{"compound": "ferroelectric orthorhombic HfO2", "system": "(Ti(Hf) + Y(Hf)) complex", "method": "HSE06 hybrid DFT", "binding energy (positive if they attract) (Fermi level at mid-gap) [eV]": 0.15, "binding energy (positive if they attract) (Fermi level at the conduction band's bottom) [eV]": -0.31, "binding energy (positive if they attract) (between neutral defects) [eV]": 0.29}